First-principles data

Crystal & Symmetry & Method & Result \\
\hline
intermetallic Zr$_{2}$MnRu & P4/mmm, #123 & DFT-r2SCAN & Re(ε) at 633 nm -3.9; imaginary part of the dielectric function at 633 nm 25 \\
zirconium oxide Zr$_{5}$O$_{2}$ & C2/c, #15 & DFT-r2SCAN & elastic stiffness C44 91.0 GPa; elastic stiffness C55 84.1 GPa; elastic stiffness C66 63.3 GPa; elastic stiffness C15 1.2 GPa; elastic stiffness C25 3.2 GPa; elastic stiffness C35 -7.0 GPa \\
BaSbO2Cl & Cmcm & r2SCAN shifted to the HSE06 gap & index of refraction along a at a wavelength of 589 nm 2.00; RI at 589 nm (along b) 1.93; refractive index n$_{c}$ at 589 nm 2.05 \\
NiMnP$_{2}$O$_{7}$ & C2, #5 & r2SCAN+U & electron effective mass m* 12.00 m0 \\
holmium chromium boride Ho$_{3}$CrB$_{7}$ & Cmcm, #63 & DFT-r2SCAN & worst-axis resistivity scaling figure of merit ρ$_{0}$ × λ 207 ×10⁻¹⁶ Ω m² \\
francium sodium cerium bromide Fr$_{2}$NaCeBr$_{6}$ & Fm-3m, #225 & r2SCAN+U & net spin moment 0.1 Bohr magnetons per atom \\
Na$_{3}$Ca(CO$_{3}$)(PO$_{4}$) & P2$_{1}$/m, #11 & DFT-r2SCAN & energy separation between the two highest valence bands 0.00 eV \\
intermetallic La$_{2}$Cu$_{3}$ZnAl$_{4}$ & P-4m2, #115 & DFT-r2SCAN & La 5d partial density of states at the Fermi level per eV per La atom 1.09; La 4f partial density of states at the Fermi level per eV per La atom 0.074; Cu 3d partial density of states at the Fermi level per eV per Cu atom 0.12; Zn 3d partial density of states at the Fermi level per eV per Zn atom 0.015; Al 3p partial density of states at the Fermi level per eV per Al atom 0.48 \\
manganese iridium silicide MnIrSi & P-62m, #189 & DFT-r2SCAN & worst-axis resistivity scaling figure of merit ρ$_{0}$ × λ 39.4 ×10⁻¹⁶ Ω m²; degree of spin polarization of the current -30 % \\
MgZnPbAs2 & P3m1 & DFT-r2SCAN & energy separation between the two highest valence bands 0.76 eV \\
intermetallic La$_{2}$IrGa$_{8}$ & P4/mmm, #123 & DFT-r2SCAN & reflectivity at 450 nm 63 %; reflectivity at 550 nm 64 %; reflectivity at 633 nm 63 %; reflectivity at 650 nm 63 % \\
copper technetium iodide CuTcI$_{6}$ & C2/m, #12 & r2SCAN+rVV10 & volume per atom 34 Å^3/atom \\
tin ruthenium iridium oxide SnRuIrO$_{6}$ & P4$_{2}$nm, #102 & DFT-r2SCAN & average Bader charge of Sn 2.58 e; average Bader charge of Ru 1.90 e; average Bader charge of Ir 1.87 e; average Bader charge of O -1.06 e \\
PdSeO$_{4}$ & C2/c, #15 & DFT-r2SCAN & r2SCAN gap without SOC 1.69 eV \\
intermetallic YbAu$_{3}$Ga$_{7}$ & R-3c, #167 & DFT-r2SCAN & perceptual lightness L* 86; CIE 1976 a* coordinate 0.00; CIELAB b* 1; C* 1 \\
BaGeSe$_{3}$ & Cmce, #64 & r2SCAN+rVV10 shifted to the HSE06 gap & index of refraction along a at a wavelength of 589 nm 4.31; RI at 589 nm (along b) 2.58; refractive index n$_{c}$ at 589 nm 2.61 \\